Simulation summary

compound & functional & remark & thermochemical threshold energy at 0 K [eV] \\
\hline
gas-phase dissociative electron attachment e⁻ + Mg(NH2)(NEt2) → Mg(NH2) + NEt2⁻ & ωB97M-V//ωB97X-D3(BJ) & not checked against measurements & 2.44 \\